Task: estimate the PET-OMAD-S (machine-learned potential) result for Pb$_4$GeCSn$_2$ (space group P-4m2) (2 + 2 superlattice) (remark: doubtful: it relaxed to a cell whose proportions differ from the given one's by over 8%).
Answer: formation energy 0.66 eV per atom

Q: What does GGA-PBEsol give for ZnSnSbAs (space group P-4) (2 + 2 superlattice)?
A: The formation energy is -0.06 eV per atom.

Q: What does r2SCAN meta-GGA give for Zr$_2$TaNbC$_2$N$_2$ (space group Pm) (1 + 1 superlattice) (remark: doubtful: it includes the strain energy of another functional's geometry)?
A: The formation energy is -1.25 eV per atom.

Q: What does r2SCAN meta-GGA give for SnSiO$_4$ (space group F-43m) (remark: doubtful: it includes the strain energy of another functional's geometry)?
A: The formation energy is -2.11 eV per atom.

Q: What does SCAN give for Re3Ga (space group I4/mmm) (remark: doubtful: it includes the strain energy of another functional's geometry)?
A: The formation energy is 0.26 eV per atom.

Q: What does PET-MAD-S 1.6 (machine-learned potential) give for BaAgBi (space group P6$_3$/mmc)?
A: The formation energy is -0.81 eV per atom.

Q: What does GGA-PBE give for BaSrW$_2$O$_6$ (space group P4/mmm) (remark: doubtful: it includes the strain energy of another functional's geometry)?
A: The formation energy is -2.33 eV per atom.

Q: What does BLYP give for α-CsSnI$_3$ (space group Pm-3m)?
A: The formation energy is -1.01 eV per atom.

Q: What does WC give for Li3PSe2S2 (space group Fmm2) (1 + 1 superlattice) (remark: doubtful: it includes the strain energy of another functional's geometry)?
A: The formation energy is -0.84 eV per atom.

Q: What does MACE-MPA-0+D3(BJ) (machine-learned potential) give for ZrSSe (space group I2$_1$2$_1$2$_1$) (remark: doubtful: it relaxed to a cell whose proportions differ from the given one's by over 8%)?
A: The formation energy is -1.11 eV per atom.

Q: What does GGA-PBEsol give for KNaH2O2 (space group Pm)?
A: The formation energy is -1.33 eV per atom.

Task: estimate the SCAN result for TaVNb$_2$N$_4$ (space group Pmm2) (1 + 1 superlattice) (remark: doubtful: it includes the strain energy of another functional's geometry).
Answer: formation energy -1.23 eV per atom

Task: estimate the GGA-PBEsol result for chalcopyrite AgInSe$_2$.
Answer: formation energy -0.37 eV per atom
Measurements on AgInSe2 (I-42d) find a formation enthalpy of -0.6265 eV/atom.

Task: estimate the PBE+D3 result for LaSiGe (space group I-4m2) (1 + 1 superlattice) (remark: doubtful: it includes the strain energy of another functional's geometry).
Answer: formation energy -0.68 eV per atom

Task: estimate the GGA-PBE result for MnCoAs (space group F-43m).
Answer: formation energy -0.18 eV per atom

Q: What does GGA-PBEsol give for FeNiB2 (space group Amm2)?
A: The formation energy is -0.40 eV per atom.

Q: What does PBE+D3(BJ) give for a sheet of InS?
A: The formation energy is -0.54 eV per atom.

Task: estimate the TPSS result for PdPtGeSi (space group Pmc2$_1$) (1 + 1 superlattice).
Answer: formation energy -0.51 eV per atom

Q: What does PET-OMat-S (machine-learned potential) give for Tl$_2$TeCl$_6$ (space group Fm-3m)?
A: The formation energy is -1.02 eV per atom.

Task: estimate the r2SCAN+rVV10 result for SnGe$_3$S$_2$TeSe (space group Pm) (2 + 2 superlattice) (remark: doubtful: it includes the strain energy of another functional's geometry).
Answer: formation energy -0.25 eV per atom

Task: estimate the GGA-PBEsol result for In$_3$AlN$_2$Sb$_2$ (space group Pmm2).
Answer: formation energy 0.05 eV per atom

Q: What does rev-vdW-DF2 give for Sn$_2$Ge$_2$SSe$_3$ (space group Pm) (2 + 2 superlattice)?
A: The formation energy is -0.37 eV per atom.

Task: estimate the r2SCAN meta-GGA result for HfNbCN (space group P3m1).
Answer: formation energy -1.26 eV per atom

Q: What does PET-MAD-S 1.6 (machine-learned potential) give for Cd3ZnS2TeSe (space group Pm) (2 + 2 superlattice)?
A: The formation energy is -0.72 eV per atom.